Calculated properties

Within r2SCAN+rVV10, the reaction [C6H6N]* + SiH2I2 → I* + [C6H6N]SiH2I* at a full inhibitor layer of aniline (bound by aniline → C6H6N* + ½ H2; 4.5 per nm²), less one molecule per cell, on bare (100) face of TiN (surface cell area 1.78 nm²) is found to have a Bader atomic charge of the Ti atom taking part in the reaction, at the transition state of 1.87 e, a Bader atomic charge of the N atom taking part in the reaction, at the transition state of -1.25 e, a Bader atomic charge of the Si atom taking part in the reaction, at the transition state of 2.41 e and a Bader atomic charge of the I atom taking part in the reaction, at the transition state of -0.50 e.
The reaction HfCp(OMe)3 → Hf(C5H5)(OMe)2* + OMe* (HfCp(OMe)3 = (cyclopentadienyl)trimethoxohafnium) on non-crystalline TiO$_{2}$ with 4.1 surface OH groups per square nanometer (surface cell area 1.46 nm²) was studied in r2SCAN+rVV10 (remark: one patch of a glass that a learned potential made; the saddle may be that of another motion), where its Bader atomic charge of the Ti atom taking part in the reaction, at the transition state equals 2.34 e and its Bader atomic charge of the Hf atom taking part in the reaction, at the transition state equals 2.55 e.